Simulation summary

DD-PBE0 on HSE06 geometries run on monoclinic hafnium dioxide [P2_1/c], C-for-O substitution paired with a Zr-for-Hf substitution (C_O–Zr_Hf), charge -1, spin 1/2, on the O site with 4 Hf at a mean 2.20 Å, about C1 symmetry, nucleus: O with 4 Hf at 2.15 to 2.23 Å, 2.68 Å from the atom with the most spin (remark: this charge is never the stable one) finished: isotropic part of the ¹⁷O hyperfine tensor = -11.4 MHz, A_dip(¹⁷O) (A∥ = A_iso + 2A_dip) = -5.45 MHz, oxygen-17 quadrupole coupling constant (QCC) = -0.70 MHz, site spin magnetisation (Voronoi-cell integration) = 0.034 electrons
HSE run on monoclinic zirconium oxide, Rh-for-Zr substitution (Rh_Zr), charge +2, spin 3/2, about C1 symmetry, nucleus: O with 1 Rh at 2.13 Å and 3 Zr at 2.20 to 2.50 Å, 2.13 Å from the atom with the most spin (remark: a lower, rearranged state exists) finished: isotropic part of the ¹⁷O hyperfine tensor = -4.11 MHz, A_dip(¹⁷O) (A∥ = A_iso + 2A_dip) = -2.11 MHz, oxygen-17 quadrupole coupling constant (QCC) = -4.48 MHz, η_EFG = 0.25, site spin magnetisation (Voronoi-cell integration) = 0.056 electrons, site-projected net spin of s character (PAW sphere) = 0.002 electrons
DD-PBE0 on HSE06 geometries run on α-Al2O3 [R-3c], vanadium (V, which isn't a vacancy) on Al's site, charge 0, spin 1, about C3 symmetry, nucleus: O with 3 Al at 1.84 to 1.97 Å and 1 V at 1.95 Å, 1.95 Å from the atom with the most spin, mean of 3 alike finished: isotropic part of the ¹⁷O hyperfine tensor = 3.24 MHz, A_dip(¹⁷O) (A∥ = A_iso + 2A_dip) = -1.23 MHz, oxygen-17 quadrupole coupling constant (QCC) = 2.04 MHz, site spin magnetisation (Voronoi-cell integration) = 0.030 electrons
HSE run on rutile germanium oxide, Zn-for-Ge substitution (Zn_Ge), charge 0, spin 1, about Cs symmetry, nucleus: O with 3 Ge at 1.89 to 1.90 Å, 2.63 Å from the atom with the most spin, mean of 2 alike finished: isotropic part of the ¹⁷O hyperfine tensor = -1.93 MHz, A_dip(¹⁷O) (A∥ = A_iso + 2A_dip) = -2.85 MHz, oxygen-17 quadrupole coupling constant (QCC) = 7.62 MHz, η_EFG = 0.17, site spin magnetisation (Voronoi-cell integration) = 0.030 electrons, site-projected net spin of s character (PAW sphere) = 0.001 electrons
PBEsol on HSE06 geometries run on β-gallia, C-for-O substitution paired with a Ge-for-Ga substitution (C_O–Ge_Ga), charge 0, spin 1/2, on the Ga site with 4 O at a mean 1.84 Å and the O site with 3 Ga at a mean 1.87 Å, about C1 symmetry, nucleus: O with 1 Ge at 1.79 Å and 2 Ga at 1.98 to 2.03 Å, 2.97 Å from the atom with the most spin finished: isotropic part of the ¹⁷O hyperfine tensor = -7.22 MHz, A_dip(¹⁷O) (A∥ = A_iso + 2A_dip) = -3.49 MHz, site spin magnetisation (Voronoi-cell integration) = 0.020 electrons
HSE run on ordered Hf0.5Zr0.5O2 [Pc], Mg-for-Hf substitution paired with a W-for-Hf substitution (Mg_Hf–W_Hf), polar orthorhombic phase, Hf and Zr in alternate (001) planes, charge -2, spin 1, about C1 symmetry, nucleus: O with 1 W at 2.02 Å and 2 Zr at 2.06 to 2.16 Å, 2.02 Å from the atom with the most spin finished: isotropic part of the ¹⁷O hyperfine tensor = 1.03 MHz, A_dip(¹⁷O) (A∥ = A_iso + 2A_dip) = 2.85 MHz, oxygen-17 quadrupole coupling constant (QCC) = -2.60 MHz, η_EFG = 0.22, site spin magnetisation (Voronoi-cell integration) = 0.066 electrons, site-projected net spin of p character (PAW sphere) = 0.019 electrons
HSE run on cubic yttrium(III) oxide [Ia-3], Co-for-Y substitution (Co_Y), charge -2, spin 1, on the Y site with 6 O at a mean 2.28 Å, about C1 symmetry, nucleus: O with 4 Y at 2.24 to 2.30 Å, 3.74 Å from the atom with the most spin finished: isotropic part of the ¹⁷O hyperfine tensor = 3.23 MHz, A_dip(¹⁷O) (A∥ = A_iso + 2A_dip) = 0.52 MHz, oxygen-17 quadrupole coupling constant (QCC) = -0.75 MHz, η_EFG = 0.87, site spin magnetisation (Voronoi-cell integration) = -0.026 electrons, site-projected net spin of s character (PAW sphere) = -0.001 electrons